Q: What does HSE06+D3(BJ) give for orthorhombic PtNO2F6 (space group Cmmm) (at 1 GPa)?
A: The volume is 12.9 Å³/atom.

Task: estimate the optPBE-vdW result for monoclinic CaLaMg4As4 (space group C2/m).
Answer: formation energy -0.98 eV/atom

Q: What does r²SCAN give for Cd3ZnO4 (space group P-43m) (-1% biaxial strain in the (110) plane)?
A: The volume is 14.9 Å³/atom.

Task: estimate the vdW-DF3-opt1 result for K2AgSb (space group Cmcm) (-0.75% uniaxial strain along [100]).
Answer: computed band gap 1.14 eV

Task: estimate the HSE result for tetragonal Ge2AsP (space group I41md).
Answer: computed band gap 0.00 eV

Task: estimate the DFT-LDA result for orthorhombic KBa2BiO5 (space group Immm).
Answer: volume 18.0 Å³/atom

Q: What does CHGNet 0.3.0 (machine-learned potential) give for CsInBr2 (space group R-3m) (+2.25% biaxial strain in the (0001) plane)?
A: The energy relative to the unstrained cell is 0.923 meV/atom and the mean in-plane stress, positive in tension is 0.158 GPa.

Q: What does PET-OMat-S (machine-learned potential) give for Ge4SSeTe2 (space group R3m)?
A: The elastic constant C44 is 24.18 GPa, the Poisson's ratio (Hill average) is 0.256, the longitudinal speed of sound in a polycrystal is 3.302 km/s, the transverse speed of sound in a polycrystal is 1.892 km/s and the elastic Debye temperature is 212.9 K.

Task: estimate the LAK result for cubic ScZrRuFe (space group F-43m) (-2.25% biaxial strain in the (001) plane, other dimensions held).
Answer: computed band gap 0.00 eV

Q: What does GGA-PBEsol give for hexagonal RbLaO2 (space group P63/mmc) (on the lattice of KLaO2)?
A: The static dielectric constant is 16.0.

Task: estimate the HISS+SOC result for cubic ZnCuSi (space group F-43m).
Answer: density of states within about 0.2 eV of the Fermi level 0.247 states/eV per atom and mean Fermi velocity 12.71 10⁵ m/s

Q: What does HSE give for monoclinic Mo3Ni2 (space group C2/m)?
A: The volume is 13.3 Å³/atom.